Calculated properties

Task: estimate the PET-OMat-S (machine-learned potential) result for orthorhombic CaZnVO$_{4}$ (Imma, #74) (remark: doubtful: the cell and its end members may not have kept one structure).
Answer: alloy formation enthalpy from the Fd-3m parent compounds Ca$_{2}$VO$_{4}$ and Zn$_{2}$VO$_{4}$ 11.84 meV/atom